First-principles data

PtS2 (P-3m1), sheet, 2 layers by LDA => electron affinity 4.93 eV